Simulation summary

Q: What does mBEEF give for TaSi3C4 (R3m, no. 160)?
A: The energy of formation is -0.11 eV per atom.